compound, space group, system, functional, remark, result
one K interstitial in FSG (SiOF) with 7% F, -, "charge +1, mean over cells' lowest sites", DFT (r2SCAN), the glass is a bond-switching model, net Bader charge of K 0.93 e; net spin magnetization 0 μ_B
wurtzite AlN, P6₃mc, "Mg atom occupying an Al lattice site (MgAl), charge 0, spin 1/2, about C3v symmetry, nucleus: Mg with 4 N at 1.99 to 2.25 Å, part of the defect, 2.25 Å from the atom with the most spin", hybrid DFT (HSE06), the isotropic part lacks core polarization, isotropic part of the ²⁵Mg hyperfine tensor 9.17 MHz; anisotropic ²⁵Mg hyperfine coupling constant b (A∥ = a + 2b) -1.75 MHz
a-GaZnO (Ga:Zn = 1:1), -, "O atom (bonded to 1 Ga and 3 Zn; 2.87 Å from the defect) at an O vacancy holding one H (charge -1; as H on metal; the missing O was bonded to 2 Ga and 1 Zn; nearest metals Ga at 1.9 Å, Zn at 1.9 Å, Ga at 2.4 Å, Zn at 3.2 Å and Ga at 3.3 Å)", DFT (r2SCAN), "such values missed their lab check; a learned potential made the glass; metals trap two of the electrons, and in HSE06 such forms are almost never as stable as charge +1", ¹⁷O quadrupolar coupling constant C_Q 3.24 MHz; η (EFG) 0.83
PtAl, P213, "free-standing 2.93 nm thick (100) film, 24 atomic layers, both faces Al/Pt-terminated and cut 0.92 Å above the next Al/Pt layer, 300 K, current along the more conductive in-plane <100> axis", DFT (r2SCAN), not checked against measurements, "ballistic-limit G/W 6.76 G₀/nm; G_ballistic/A 0.179 ×10¹⁵ S/m²; ballistic conductance per unit area relative to bulk 0.885; conductivity ratio σ/σ_bulk assuming equal, constant relaxation times 0.832"
the gas-phase dissociative electron attachment e⁻ + SiH3Me → SiH2Me⁻ + H, -, -, ωB97M-V//ωB97X-D3(BJ), not checked against measurements, thermochemical reaction threshold ΔE(0 K) 2.79 eV
alpha-quartz SiO₂, -, "Ga atom occupying a Si lattice site adjacent to a N atom occupying an O lattice site (GaSi–NO), charge 0, spin 1, about C1 symmetry", PBEsol on HSE06 geometries, -, total spin population on the Ga atoms 0.00 electrons; total spin population on the N atoms 1.69 electrons; total spin population on the O atoms 0.30 electrons; total spin population on the Si atoms 0.02 electrons
SiN(CH₃)₂* + H* → HN(CH₃)₂* + Si* on an Si-terminated NiSi₂(111) slab, -, -, harmonic transition-state theory on RPBE//rev-vdW-DF2, "the saddle is only one stage's, and another may be higher; DFT didn't follow the whole path", "common logarithm of the rate constant of the forward reaction in s⁻¹ per site, at 200 °C and unit coverages 6.3; common logarithm of the rate constant of the forward reaction in s⁻¹ per site, at 300 °C and unit coverages 7.6; common logarithm of the rate constant of the forward reaction in s⁻¹ per site, at 400 °C and unit coverages 8.6; log10 of the site-normalized backward rate constant in s⁻¹ at unit coverages, 300 °C 6.8"
monoclinic HfO₂, P2₁/c, "Si atom occupying a Hf lattice site adjacent to H at an interstitial site (Si(Hf)–Hᵢ), charge +1", DFT (r2SCAN), -, Bader charge of one O atom 3.2 Å from the defect center -1.29 e; Bader charge of one Hf atom 3.3 Å from the defect center 2.63 e; mean Bader charge per atom for 2 Hf atoms lying 3.4 Å from the defect center 2.66 e; Bader charge of one O atom 3.4 Å from the defect center -1.29 e; Bader charge of one Hf atom 3.5 Å from the defect center 2.66 e; Bader charge of one Hf atom 3.7 Å from the defect center 2.64 e
"F-modified H-Si(111) (originally one H on each top Si, 0.9 F/nm² in place of H)", -, "recoil ejection of F from the surface, kick along the outward normal to the F atom, which has 1 F-Si bond to the surface and is outermost, 1.15 nm² cell at 0 K, one trajectory after a recoil of 6.639 eV", r²SCAN molecular dynamics, -, "maximum force opposing ejection of the F atom 3.93 eV/Å; height gained by the fluorine atom at the force maximum 0.45 Å; polar emission angle as the F comes clear of the surface 1 degrees; E_kin,∥(F) on clearing the surface 0.00 eV; kinetic energy Ek of the slab as the fluorine atom comes free of the surface 0.21 eV; largest substrate-atom displacement u_max at the instant the emitted F gets clear 0.44 Å"
polar orthorhombic (Pca21) ZrO₂ with Ce on 6.25% of the cation sites, -, "(111) film at -1% biaxial strain, one quasi-random Zr30Ce2O64 cell, uniform polarization reversal with the polar and spacer layers swapping roles", r²SCAN+rVV10, -, average displacement of the anions with respect to the cations 0.567 Å; path-averaged dynamical charge of the anion -1.97 e
wurtzite ZnO, P6₃mc, "Al atom occupying a Zn lattice site adjacent to a Zn monovacancy (AlZn–VZn), charge 0, spin 1/2, about C1 symmetry, nucleus: Zn with 4 O at 1.93 to 2.01 Å, 2.01 Å from the atom with the most spin", r²SCAN on HSE06 geometries, -, eQV_zz/h (⁶⁷Zn) 11.4 MHz; site spin magnetisation (Voronoi-cell integration) 0.014 electrons
the reaction Al(C2H5)3F* → Al(C2H5)2F* + C2H5* on Al-terminated Al3Ti(110), -, -, rev-vdW-DF2, this method missed its lab check, transition-state energy relative to the adsorbed reactant 0.38 eV